At the r2SCAN molecular dynamics level, one impact of a neutral 25 eV F atom on unsupported monolayer h-BN (0° (normal) incidence, 0.71 Å from B and 0.73 Å from N, both at zero depth, 0 K, depth below the topmost host atom, negative for positions above it) (remark: one trajectory, not a mean) shows a projectile's kinetic energy 0.6 fs into the simulation of 25.46 eV, a projectile's kinetic energy 4.5 fs into the simulation of 25.75 eV, a projectile's kinetic energy 8.4 fs into the simulation of 25.58 eV, a projectile's kinetic energy 12.4 fs into the simulation of 19.17 eV, a projectile's kinetic energy 15.1 fs into the simulation of 9.06 eV and a projectile's kinetic energy 20.8 fs into the simulation of 1.07 eV.
At the r2SCAN molecular dynamics level, one impact of a neutral 50 eV Ar atom on monolayer of WSe2 (incident along the normal, on a line that passes 1.12 Å from Se at the top and 1.16 Å from W 1.7 Å below the top, slab at 0 K, depths below the host's highest atom, negative above it) (remark: one trajectory, not a mean) shows a projectile's kinetic energy 23.7 fs into the simulation of 22.36 eV, a projectile's kinetic energy 30.3 fs into the simulation of 14.29 eV, a projectile's kinetic energy 90.8 fs into the simulation of 1.98 eV, a projectile's kinetic energy 173.2 fs into the simulation of 2.83 eV, a projectile's kinetic energy 243.8 fs into the simulation of 3.42 eV and a projectile's kinetic energy 300.1 fs into the simulation of 4.73 eV.
According to r2SCAN molecular dynamics, one impact of a neutral 25 eV N atom on bare monoclinic HfO2(-111) (incident along the normal, on a line that passes 0.80 Å from O 1.2 Å below the top and 1.59 Å from Hf 1.2 Å below the top, slab at 0 K, at the moment of the greatest force on the projectile) (remark: the total energy wasn't well conserved; one trajectory, not a mean) has a projectile kinetic energy of 13.86 eV.
According to r2SCAN molecular dynamics, one impact of a neutral 5 eV H atom on rearranged form of amorphous Al2O3 with F (incident along the normal, on a line that passes 1.32 Å from F 0.7 Å above the top and 1.45 Å from Al 0.5 Å below the top, slab at 0 K, depths below the host's highest atom, negative above it) (remark: one trajectory, not a mean; a learned potential made the glass) has a projectile's kinetic energy 0.3 fs into the simulation of 5.01 eV, a projectile's kinetic energy 2.3 fs into the simulation of 5.00 eV, a projectile's kinetic energy 4.4 fs into the simulation of 4.88 eV, a projectile's kinetic energy 6.4 fs into the simulation of 4.55 eV, a projectile's kinetic energy 8.6 fs into the simulation of 4.14 eV and a projectile's kinetic energy 10.8 fs into the simulation of 3.47 eV.
At the r2SCAN molecular dynamics level, one impact of a neutral 35 eV Ar atom on reconstructed β-Si$_3$N$_4$(0001) surface, free of adsorbates (normal incidence, impact parameters 1.78 Å to N (0.8 Å deep) and 0.46 Å to Si (1.9 Å deep), slab at 0 K, depth measured from the topmost host atom, positive inward) (remark: one trajectory, not a mean) shows a projectile's kinetic energy 34.5 fs into the simulation of 3.07 eV, a projectile's kinetic energy 51.3 fs into the simulation of 3.15 eV, a projectile's kinetic energy 68.5 fs into the simulation of 2.47 eV, a projectile's kinetic energy 84.7 fs into the simulation of 3.35 eV, a projectile's kinetic energy 115 fs into the simulation of 3.94 eV and a projectile's kinetic energy 130.1 fs into the simulation of 3.93 eV.
At the r2SCAN molecular dynamics level, one impact of a neutral 25 eV Ne atom on Si(100)-(2×1):Br with one Br per dimer Si atom (incident along the surface normal, on a trajectory passing 0.93 Å from the Br atom 2.1 Å above the top and 0.70 Å from the Si atom at the top, substrate at 0 K, depth measured down from the topmost host atom, negative above it) (remark: one trajectory, not a mean) shows a projectile's kinetic energy 0.8 fs into the simulation of 24.99 eV, a projectile's kinetic energy 5 fs into the simulation of 24.91 eV, a projectile's kinetic energy 9.3 fs into the simulation of 23.95 eV, a projectile's kinetic energy 13.7 fs into the simulation of 18.05 eV, a projectile's kinetic energy 16.9 fs into the simulation of 11.21 eV and a projectile's kinetic energy 19.5 fs into the simulation of 10.41 eV.